Calculated properties

4H-silicon carbide in P63mc, hexagonal, Ir_Si defect, energetically preferred configuration in each charge state
functional: HSE
remark: not checked against measurements
change in formation energy at a hydrostatic volume change of -1.5% (charge +1, Fermi level at the valence band top): 121 meV
change in formation energy at a hydrostatic volume change of +1.5% (charge +1, Fermi level at the valence band top): -116 meV
change in formation energy at -2% biaxial strain in the (001) plane (charge +1, Fermi level at the valence band top): 374 meV
change in formation energy at +2% biaxial strain in the (001) plane (charge +1, Fermi level at the valence band top): -193 meV
change in formation energy at -1% strain under uniaxial stress along [100] in the most favourable orientation (charge +1, Fermi level at the valence band top): 124 meV
change in formation energy at +1% strain under uniaxial stress along [100] in the most favourable orientation (charge +1, Fermi level at the valence band top): -22 meV

gas-phase reaction Be(OiPr)2 → Be(OiPr) + OiPr
functional: ωB97M(2)//PBE0-D3(BJ)
remark: not checked against measurements
bond dissociation enthalpy at 298 K: 510.3 kJ/mol

amorphous In-Zn oxide (In:Zn = 5:1), In atom (bonded to 5 O; 3.25 Å from the defect) at interstitial H (charge +1; as a hydroxyl; nearest metals In at 2.5 Å, In at 2.7 Å, In at 2.8 Å, In at 2.8 Å and In at 2.9 Å)
functional: HSE06 on r²SCAN geometries
remark: such values missed their lab check, which had only other elements; a learned potential made the glass
quadrupole coupling C_Q of ¹¹⁵In: -195 MHz

hydrogenated amorphous silicon carbide (SiC:H) with 42% H (modelled as Si40C44H60), one HF molecule, at one cell's bottleneck, in a ring of 12 Si and 12 C atoms, centred 1.52 Å from the nearest atom of the undisturbed glass, closest contact H to H 1.15 Å
functional: r²SCAN on r²SCAN+rVV10 geometries
remark: not checked against measurements; the glass is a bond-switching model
barrier to permeation (highest point of the easiest path through the glass, relative to the free gas): 0.87 eV
barrier to diffusion (highest point of the easiest path through the glass, relative to the lowest site): 1.08 eV